| Compound | Space group | Case | Functional | Electron mobility μe at 300 K along the second-highest-mobility axis (AMSET) [cm2/V·s] | Fraction of electron scattering due to polar phonons in the pure crystal at 300 K [%] | Polar optical phonon scattering rate of electrons in the pure crystal at 300 K [per ps] | AMSET carrier mobility at an n-type doping level of 10¹⁹ cm⁻³ and T = 300 K [cm2/V·s] | σ (AMSET, ne = 10¹⁹ cm⁻³, T = 300 K) [S/cm] | (S²σ)_max along the best-performing axis (n-type, T = 300 K, AMSET) [μW/(cm K²)] |
|---|---|---|---|---|---|---|---|---|---|
| alpha-AgGaO₂ | No. 166 | temperature: 300, carriers: electrons, doping: 19 | r2SCAN | 159 | 87 | 21.0 | 111 | 178 | 7.3 |